First-principles data

## CuZn (R-3m), (10-10) surface, 6.0 Å film
GGA-PBEsol results
surface formation energy: 1.33 J m⁻²

## NiFe (R-3m), (10-10) surface, 5.1 Å film
GGA-PBE results
net spin moment: 1.80 μB/atom